- TiSnS₄, isolated sheet, keeping the TiSnSe₄ lattice: HSE06 hybrid DFT calculated Eg^dir 1.513 eV